Computed values

According to r2SCAN+rVV10 with independent particles and HSE06's gap, at long wavelengths, Al3NbO6 (space group P63/mmc) has a long-wavelength birefringence in the independent-particle approximation of 0.542 and an independent-particle refractive index in the long-wavelength limit of 2.25.

According to Boltzmann equation in PET-OMat, on a structure that the potential relaxed and DFT didn't, Pt2Cu3O5 (space group No. 84) (temperature: 300, grain: 50) has an orientationally averaged κ_ph at room temperature from the BTE with MLIP force constants of 17.38 W m⁻¹ K⁻¹, a largest principal value of the lattice thermal conductivity tensor at room temperature (machine learning interatomic potential, phonon BTE) of 23.02 W m⁻¹ K⁻¹, a smallest eigenvalue of κ_lat (ML potential, phonon BTE, T = 300 K) of 14.56 W m⁻¹ K⁻¹, a ratio of maximum to minimum directional lattice thermal conductivity at room temperature from the Boltzmann transport equation with a machine learning interatomic potential of 1.58, an isotropic average of κ_l at room temperature in the absence of isotopic disorder (MLFF-based Boltzmann transport calculation) of 17.60 W m⁻¹ K⁻¹ and an average phonon linewidth-to-frequency ratio at room temperature from the Boltzmann transport equation with a machine-learned interatomic potential of 1.08 %.

According to r2SCAN, for one domain at 0 K, LiGa2TaN4 (space group Pc) has an unsigned longitudinal piezoelectric modulus d in the c direction of 5.8 pC/N.

According to r2SCAN meta-GGA, ZrScLaBaO6 (space group No. 12) has an electronic dielectric constant of 4.60, a wavenumber of the lowest optical phonon at the Γ point of 47 cm^-1, a highest Γ-point phonon frequency including LO–TO splitting of 752 cm^-1 and an average frequency of the IR-active modes of 116 cm^-1.

According to r2SCAN+rVV10, GaInSiSe2 (space group No. 156) has a mean atomic volume of 25.5 Å^3/atom.

At the r2SCAN, static, by perturbation theory level, MoMgSeO6 (space group No. 18) shows a static Kurtz–Perry effective NLO coefficient d_KP of 4.13 pm/V and a largest zero-frequency second-harmonic coefficient d for co-polarized fields of 5.65 pm/V.

According to r2SCAN meta-GGA, the (101) surface of CaAuGa (space group Pnma) has a surface energy of 0.74 J m-2.

At the r2SCAN, from the Fermi surface level, RuYGeH (space group No. 129) shows a directionally averaged Drude plasma energy of 2.81 eV.

According to r2SCAN+rVV10, In3Li2NaSe3S3 (space group No. 8) has a bulk modulus K of 50 GPa.

According to r2SCAN meta-GGA, Y2Si7O2 (space group No. 166) has a volumetric mass density of 3.31 g/cm3, an energy relative to competing phases of 11 meV per atom and a cohesive energy of the solid of 5.52 eV atom⁻¹.

At the r2SCAN meta-GGA level, Al3Ag(211) surface (space group No. 221) shows a surface energy of 0.82 J m-2.

At the r2SCAN meta-GGA level, PtBe2S3 (space group No. 115) shows a phonon thermal conductivity κ_ph in the direction where it is highest, from the Boltzmann equation with r2SCAN at room temperature of 61.26 W m⁻¹ K⁻¹.